Rb<sub>4</sub>HI<sub>3</sub> (Pm-3m) was studied in mTASK (remark: doubtful), where its hole mass (harmonic mean over directions) equals 7.895 m_e.
YPdIn (P-62m) was studied in hybrid DFT (HSE06), where its calculated band gap equals 0.00 eV.
Within PET-MAD-S 1.6 (machine-learned potential), LiZrIrPb (F-43m) (remark: without LO-TO splitting) is found to have a highest zone-center phonon frequency of 338 cm-1.
Ba<sub>2</sub>BiSbO<sub>6</sub> (C2/m) ([100] axis strained uniaxially by +1%) was studied in M06-SX, where its calculated band gap equals 3.19 eV.
Within DFT (PBEsol), IrPd<sub>7</sub> (Fm-3m) is found to have a longitudinal speed of sound in a polycrystal of 4.920 km/s, a transverse speed of sound in a polycrystal of 2.344 km/s and an elastic Debye temperature of 322.3 K.
Sr<sub>3</sub>Bi<sub>2</sub> (P-3m1) was studied in SevenNet-0 (machine-learned potential) (remark: without LO-TO splitting), where its highest zone-center phonon frequency equals 84 cm-1.
Co<sub>2</sub>In<sub>3</sub> (P-3m1) was studied in r2SCAN+SOC, where its density of states within about 0.2 eV of the Fermi level equals 0.590 states/eV per atom, its largest spin moment on one atom equals 1.177 μB and its largest orbital moment on one atom, in size equals 0.077 μB.
Within PET-OMAD-S (machine-learned potential), Al<sub>3</sub>BP<sub>4</sub> (Cm) is found to have a volume of 18.1 Å³/atom.